Calculated properties

| Formula | Space group | Case | Theory | V/N [Å³/atom] |
|---|---|---|---|---|
| Sn2Si3C4Ge | R3m | at 3 GPa | rev-vdW-DF2 | 14.4 |
| SrCa2Co2O6 | I4/mmm | - | PBE+U | 13.2 |